Calculated properties

Q: What does HSE06 give for a (010) thin film of FeO₆Sr₂Ta (around 11 angstroms thick, outermost oxygen swapped out for sulfur) (remark: doubtful: the result may owe much to the strain of another method's geometry)?
A: The ionization energy is 6.94 eV.